| Crystal | Symmetry | Case | Theory | Remark | Result |
|---|---|---|---|---|---|
| HfCu2 | P6/mmm | +1.5% biaxial strain in the (0001) plane | SG4 | without LO-TO splitting | highest phonon wavenumber at q = 0 (without LO–TO splitting) 231 cm-1 |
| Y2CoRu3P4 | C222 | +2% biaxial strain in the (001) plane, other dimensions held | PBEsol+DMFT | - | calculated E_g 0.0 eV |
| tetragonal Y₂CuZnAs₂O₂ | P-4m2, #115 | +2.4% biaxial strain in the (110) plane, other dimensions held | r2SCAN+D3(BJ) | - | average DOS within approximately ±0.2 eV of the Fermi level 0.178 states/eV per atom; E_strained − E_unstrained 11.32 meV/atom; mean biaxial stress (tension positive) 4.311 GPa |
| trigonal SrPbWO₆ | P312, #149 | - | DFT-PBEsol | without LO-TO splitting | highest phonon wavenumber at q = 0 (without LO–TO splitting) 751 cm-1 |